Computed values

zinc blende AlN with In on 4.17% of the cation sites, stress-free, one quasi-random Al46In2N48 cell; PBEsol (remark: not checked against measurements); energy relative to the wurtzite phase: 40.0 meV per formula unit
La-doped layered hexagonal Al₀.₈₃Sc₀.₁₇N (2.08% of cation sites, layers held flat), stress-free, one quasi-random Al39Sc8LaN48 cell; r2SCAN (remark: not checked against measurements); energy relative to the wurtzite phase: 180.5 meV per formula unit
layered hexagonal (held flat) GaN with Be on 8.33% of the cation sites and O on 8.33% of the anion sites, stress-free, one quasi-random Ga44Be4N44O4 cell; r2SCAN (remark: not checked against measurements); energy relative to the wurtzite phase: 440.5 meV per formula unit
zinc blende Al0.83Sc0.17N with Ga on 33.3% of the cation sites, stress-free, one quasi-random Al24Ga16Sc8N48 cell; PBEsol (remark: not checked against measurements); energy relative to the wurtzite phase: 51.8 meV per formula unit
Gd-doped layered hexagonal AlN (41.7% of cation sites, layers held flat), stress-free, one quasi-random Al28Gd20N48 cell; PBEsol (remark: not checked against measurements); energy relative to the wurtzite phase: 166.0 meV per formula unit
B-doped layered hexagonal AlN (8.33% of cation sites, layers held flat), stress-free, one quasi-random Al44B4N48 cell; PBEsol (remark: not checked against measurements); energy relative to the wurtzite phase: 243.8 meV per formula unit
sphalerite-structure AlN:(Zn,Zr) with 25 at.% Zn and 25 at.% Zr relative to all cations, stress-free, one quasi-random Al24Zn12Zr12N48 cell; HSE06 on r2SCAN+rVV10 geometries (remark: not checked against measurements); energy relative to the wurtzite phase: 69.4 meV per formula unit
layered hexagonal polymorph of AlN (kept unbuckled) with lanthanum on 16.7% of all metal sites (those of one basal plane filled before the adjacent plane is started), stress-free, Al40La8N48 cell; r2SCAN (remark: not checked against measurements); energy relative to the wurtzite phase: 391.6 meV per formula unit